Simulation summary

Ge-site Ga in AgPdSrGe₂ [#119] (1 of 10 replaced) was studied in PBEsol, where its substitution energy E_sub equals 0.06 eV. Within r²SCAN, Ga substituting for Ge in V6AlGe [Pm-3] (1 in 4) is found to have a substitution energy E_sub of 0.61 eV. Co-site Ga in CoCa₂C₂N₂ [#72] (1 of 4 replaced) was studied in r²SCAN, where its substitution energy E_sub equals 2.56 eV. Within HSE06, Ga-site Zn (8-fold site) in Sn₂Ga₃Au₈ [#12] (1 of 6 replaced) is found to have a substitution energy E_sub of 0.05 eV. Ge-site Co in orthorhombic copper metagermanate [#51] (1 of 6 replaced) was studied in r²SCAN (remark: not the ground state; doubtful: it includes the strain energy of another functional's geometry), where its substitution energy E_sub equals 3.03 eV. Within r²SCAN, Sb substituting for Ta in LaTa4O12 [Im-3m] (1 in 8) (remark: doubtful) is found to have a substitution energy E_sub of 5.75 eV. Within HSE06, Y substituting for K (site 1 of 2) in K3Ta2PbO9 [P-3m1] (1 in 6) is found to have a substitution energy E_sub of -9.12 eV. Within r²SCAN, Ag substituting for Cu in YCuSnS3 [Ama2] (1 in 6) is found to have a substitution energy E_sub of 0.49 eV. Within LAK, Ag-site Pb in Ga₂AgLiS₄ [#82] (1 of 4 replaced) (remark: doubtful: it includes the strain energy of another functional's geometry) is found to have a substitution energy E_sub of 2.21 eV. Within PBEsol, a substitutional Cr impurity in hcp cobalt metal [#194] (1 of 36 replaced) (remark: doubtful) is found to have a substitution energy E_sub of 0.11 eV. Ta-site Sc (site 1 of 3) in MoTa₆C₇ [#12] (1 of 18 replaced) was studied in r²SCAN, where its substitution energy E_sub equals -1.09 eV. Within HSE06, N-site P in Ba₃NF₃ [#11] (1 of 4 replaced) is found to have a substitution energy E_sub of -0.93 eV. N-site F (site 1 of 2) in Zr₃CN₂ [#187] (1 of 12 replaced) was studied in HSE06, where its substitution energy E_sub equals -0.35 eV. Within r²SCAN, Se-site Te in zinc monoselenide (1 of 16 replaced) is found to have a substitution energy E_sub of 0.72 eV. Cd substituting for Tl (6-fold site) in Nb2Tl5S4Br9 [C2/m] (1 in 10) was studied in r²SCAN, where its substitution energy E_sub equals 1.37 eV. Within PBEsol, In-site Zn (site 6 of 7) in In₁₁Ti₅ [#99] (1 of 22 replaced) is found to have a substitution energy E_sub of 0.02 eV. Se-site As (next to 2 Pt and 1 Sn) in PtSnSe₄ [#12] (1 of 24 replaced) was studied in r2SCAN+D3(BJ)-ATM, where its substitution energy E_sub equals 1.03 eV. O-site N (next to 2 Te) in calcium tellurate [#60] (1 of 32 replaced) was studied in mBEEF (remark: doubtful: it includes the strain energy of another functional's geometry), where its substitution energy E_sub equals 4.58 eV. Si-site As (site 2 of 2) in Pt₄ThLaSi₄ [#12] (1 of 12 replaced) was studied in HSE06 (remark: doubtful: it includes the strain energy of another functional's geometry), where its substitution energy E_sub equals -0.39 eV. Within MACE-MPA-0 (machine-learned potential), Sc-site Sn in AlB2-type scandium diboride (1 of 8 replaced) is found to have a substitution energy E_sub of 4.22 eV. Zr-site Hf in Zr₃MgN [#221] (1 of 24 replaced) was studied in PBEsol, where its substitution energy E_sub equals 0.15 eV. Zn-site Ga in Ni₂ZnSe₄ [#141] (1 of 4 replaced) was studied in OFR2 (remark: doubtful: it includes the strain energy of another functional's geometry), where its substitution energy E_sub equals 0.01 eV. P-site As (site 2 of 2) in Y₆P₃TeSe₂ [#2] (1 of 9 replaced) was studied in SevenNet-0 (machine-learned potential), where its substitution energy E_sub equals 0.25 eV. Within HSE06, Y-site La in TaYN₂ [#62] (1 of 8 replaced) is found to have a substitution energy E_sub of 1.16 eV.